[PBEsol] DyHf2Zr (space group Pmm2): cell volume per atom = 23 Å3/atom
[PBE] IrCoSi4 (space group R-3m): density of states within about 0.2 eV of the Fermi energy = 0.359 states/eV per atom
[PET-OMat-S (machine-learned potential)] Be3MnAu3Hg (space group R3), -1.5% biaxial strain in the (0001) plane: cell volume per atom = 14 Å3/atom
[PBEsol] ordered Na0.5Li0.5Te (space group P63/mmc), (0001) biaxial strain, ε∥ = +1.5%, ε⊥ = 0: ⟨dNN⟩ = 3.004 angstrom, shortest Li–neighbor distance in the first coordination shell = 3.100 angstrom, largest Li–ligand distance in the first coordination shell = 3.100 angstrom
[AM05] B3 magnesium sulfide: calculated minimum direct energy gap = 3.436 eV
[PBE] W6Fe2Co4B (space group Fd-3m): total magnetic moment per atom = 0.0 μB per atom
[LDA] KYS2 (space group R-3m), under biaxial strain of +1.5% in the (0001) plane: calculated minimum direct energy gap = 2.870 eV
[PBE] Fe5Co2PdNi2 (space group P4/mmm), under an applied pressure of 6 GPa: ΔV/V = -2.981 %